First-principles data

Within ωB97X-D3(BJ), gaseous Co(EtCp)(OH)⁺ (singlet, cation of: (ethylcyclopentadienyl)(hydroxo)cobalt) (remark: a ground state's spin is unsure) is found to have a distance from the Co centre to the nearest ligand C atom of 1.985 Å, a longest Co(center)–C(ligand) distance of 2.059 Å, an interatomic distance d(Co-O) of 1.667 Å and a EtCp-Co-O angle of 154 degrees.